Calculated properties

LiPa₂Pt₃ (space group C2/m)
functional: r2SCAN meta-GGA
plasma frequency: 3.31 eV
rms Fermi velocity: 3.04 ×10⁵ m/s
resistivity times mean free path: 14.9 ×10⁻¹⁶ Ω m²
lowest plasma frequency: 2.60 eV
highest plasma frequency: 3.63 eV
resistivity times mean free path along best axis: 12.7 ×10⁻¹⁶ Ω m²

HfPt₂Zn (space group Pmmn)
functional: r2SCAN meta-GGA
calculated band gap: 0.00 eV